r²SCAN on HSE06 geometries run on monoclinic Ga2O3, Al_Ga-Ti_Ga pair, charge 0, spin 1/2, on the Ga site with 6 O at a mean 2.00 Å and the Ga site with 6 O at a mean 2.00 Å, about C1 symmetry, nucleus: Ga with 6 O at 1.93 to 2.08 Å, 3.08 Å from the atom with the most spin finished: ⁶⁹Ga nuclear quadrupole coupling eQV_zz/h = 7.27 MHz, site spin magnetisation (Voronoi-cell integration) = 0.011 electrons
r2SCAN meta-GGA run on intermetallic NiAl [Pm-3m], unsupported 5.06-nm-thick nanosheet with (110) faces, made, thickness of 25 atomic planes (remark: not checked against measurements) finished: energy per atom relative to the bulk crystal at 0 K = 0.052 eV/atom, effective surface energy γ_eff at 0 K (excess energy per nominal area) = 1.78 J m-2
PBEsol on HSE06 geometries run on SiO2 on Si(001), Si dangling bond (backed by three Si, a model of the Pb1 centre) with added S (charge +1; at the interface; nearest its centre are S at 1.1 Å, Si at 1.1 Å and Si at 2.4 Å) in a stack (remark: atoms' shifts narrowly missed their lab check; one small model of the interface) finished: initial-state O 1s binding energy shift due to the defect, for a single atom 3.5 Å from the defect centre = 0.33 eV, initial-state O 1s binding energy shift due to the defect, for a single atom 3.6 Å from the defect centre = 0.20 eV, defect-induced initial-state O 1s binding-energy shift for one atom 3.7 Å from the defect center (lower-valued of 2 site types at that distance) = 0.16 eV, defect-induced O 1s BE shift without final-state effects (one atom 3.7 Å from the defect center, higher signed value of the 2 site types there) = 0.48 eV, initial-state Si 2p binding energy shift due to the defect, for a single atom 3.7 Å from the defect centre = 0.13 eV, initial-state O 1s binding energy shift due to the defect, for a single atom 3.9 Å from the defect centre = 0.13 eV
HSE06 hybrid DFT run on aluminum nitride AlN, Zr_Al-H_i pair, charge -1, spin 1/2, about Cs symmetry, nucleus: N with 3 Al at 1.81 to 1.90 Å and 1 Zr at 2.09 Å, 2.09 Å from the atom with the most spin, mean of 2 alike finished: a_iso(¹⁴N) = 2.93 MHz, dipolar hyperfine coupling T of ¹⁴N (A∥ = A_iso + 2T) = 1.65 MHz, ¹⁴N nuclear quadrupole coupling constant = -0.87 MHz, ηQ = 0.83, site spin magnetisation (Voronoi-cell integration) = 0.044 electrons, site-projected net spin of s character (PAW sphere) = 0.001 electrons
r²SCAN+rVV10 run on β-Si3N4(0001) with 6.0 NH2 and 6.0 NH per nm², etch step (*N)2(*NH)Si(CH3) + HF(g) + H2O(g) → (*N)2(*NH)SiF + CH4(g) + H2O(g) (HF replacing CH3, with H2O as the proton's relay), 1.50 nm² cell (remark: a proton is already shared or passed in the adsorbed state) finished: zero-point energy term ΔZPE in the reaction barrier from the adsorbed state = -0.17 eV, ΔZPE for co-adsorption of both molecules prior to reaction = 0.18 eV
HSE06 hybrid DFT run on zinc-blende SiGe, P_Ge-Sb_Si pair, an ordered alloy, charge +1, spin 1/2, about C3v symmetry, nucleus: P with 3 Si at 2.29 Å and 1 Sb at 2.76 Å, part of the defect and with the most spin finished: site spin magnetisation (Voronoi-cell integration) = 0.255 electrons, site-projected net spin of s character (PAW sphere) = 0.027 electrons, l = 1 component of the spin population in the atom's PAW sphere = 0.127 electrons, d-projected spin magnetization within the atom's PAW sphere = 0.004 electrons
PW6B95-D3(BJ)//ωB97X-D3(BJ) run on RuOF4 + SiHCl3 → RuO(SiCl3)F3 + HF (silylation, gas phase) (remark: not checked against measurements; a species has a lower, rearranged form) finished: ΔH of reaction at 298 K = -94.4 kJ/mol
PBEsol on r²SCAN geometries run on tantalum nitride Ta5N6 [P6_3/mcm], interstitial gallium (Ga_i) diffusion (remark: not checked against measurements; may be a little too low, as the path may rely on the cell's periodic images) finished: migration barrier within the (001) plane = 4.06 eV, upper bound on the 3D migration barrier = 6.18 eV, transition-state solution energy of Ga, highest saddle, vs. elemental bulk Ga = 7.00 eV
r²SCAN+rVV10 run on glassy Hf2Si2O5N2, one triplet O2 molecule, static geometry at the minimum-energy site of one simulation cell, centre 2.46 Å from the closest atom of the guest-free glass, closest contact O···O = 2.52 Å (remark: a learned potential made the glass; the search can miss sites where the gas takes an electron or reacts) finished: rigid-host harmonic ω_max of the guest = 1550 cm^-1, 2nd highest harmonic frequency of the guest (host atoms fixed) = 280 cm^-1, guest harm. vib. freq. (3rd highest, glass fixed) = 230 cm^-1, guest harm. vib. freq. (4th highest, glass fixed) = 210 cm^-1, guest harm. vib. freq. (5th highest, glass fixed) = 150 cm^-1, guest harm. vib. freq. (6th highest, glass fixed) = 120 cm^-1
RPBE on r²SCAN geometries run on Ti3SiC2 [P63/mmc], V on Si's site finished: atomic magnetic moment of vanadium = 0 μB
DD-PBE0 on HSE06 geometries run on hexagonal La2O3 [P-3m1], Co on La's site, charge 0, spin 2, about Cs symmetry, nucleus: O with 1 Co at 1.95 Å and 3 La at 2.35 to 2.36 Å, 1.95 Å from the atom with the most spin finished: ¹⁷O isotropic hyperfine coupling constant = -13.5 MHz, A_dip(¹⁷O) (A∥ = A_iso + 2A_dip) = -5.01 MHz, oxygen-17 quadrupole coupling constant (QCC) = -3.24 MHz, site spin magnetisation (Voronoi-cell integration) = 0.168 electrons
RPBE at r²SCAN's lattice run on indium phosphide InP, P_In-Se_P pair, charge +1, C3v symmetry, local vibrational mode: the 2nd highest of 5 (remark: may lie within the host's longitudinal optical band) finished: vibrational wavenumber in the harmonic approximation using a cell with 64 sites and a single k point = 362 cm^-1
BEEF-vdW on rev-vdW-DF2 geometries run on diamond(111), with one H on each top C atom, ordered monolayer of the alkyne C6H10 (C-H* + R-C≡CH → C-CH=CHR*, R = butyl), 5.21 molecules per nm², 2 per cell (remark: not checked against measurements) finished: energy of reaction per attached molecule starting from the unfunctionalised substrate and the gas (negative if downhill) = -1.11 eV
DD-RSH-CAM run on gallium antimonide GaSb, Fe_i center (remark: an unsure finite-size correction; a lower state may be missing; this method missed its lab check on levels) finished: ZPL position for electron capture by a center of charge +2 = 0.66 eV, relaxation energy E_rel (electron capture, initial charge +2) = 0.07 eV, average phonon energy ⟨ħω⟩ for electron trapping at a defect of charge +2 = 21 meV, HR factor S, lower limit (e⁻ capture, charge state +2) = 3.3, classical barrier for nonradiative electron capture in the +2 charge state = 1.27 eV, emission maximum assuming radiative electron capture by a center of charge +2 = 0.59 eV
PBEsol with a finer k-mesh on r²SCAN+rVV10 geometries run on a shorted capacitor of polar (Pca21) Hf0.5Zr0.5O2 (111) between Ru(0001) electrodes, 6 cation planes thick, ordered alloy, hcp Ru strained to fit the film, abrupt single-domain model, polarization counted from cubic fluorite, with Pt in place of the metal of the electrode's first plane at its top interface, at the bottom electrode (remark: the same calculation in r2SCAN+rVV10 missed its lab check; includes any change in the interface's bonding) finished: change in electron Schottky barrier height on polarization reversal (P away from minus toward the electrode) = -0.20 eV
r²SCAN+rVV10 run on hydroxylated anatase TiO2(001) (4.7 terminal OH nm⁻²), reaction O-Ti(NMe2)3* → O-Ti(NMe2)(NMeCH2)* + HNMe2 (hydrogen transfer between ligands; following O-H* + Ti(NMe2)4 → O-Ti(NMe2)3* + HNMe2; the grafted Ti is bonded to one O of the surface), 1.28 nm² surface cell (remark: the starting surface has a lower form) finished: d(H–N) at the TS (bond formed) = 1.27 Å, d(Ti–C) at the TS (bond formed) = 2.22 Å, d(C–H) at the TS (bond cleaved) = 1.55 Å, d(Ti–N) at the TS (bond cleaved) = 2.08 Å, lower limit of the transition-state imaginary frequency = 1298 cm^-1